DFT results

## CoF₂ surface with (110) orientation, reaction Co* + 2 F* + 2 Hacac(g) → Co vacancy + Co(acac)2(g) + 2 HF(g) at a top Co atom (originally bonded to 5 F), in-plane supercell area: 1.25 nm2
r²SCAN+rVV10 results
remark: this method missed its lab check on which materials etch; another spin state is close in energy
overall energy of reaction per atom etched: 2.86 eV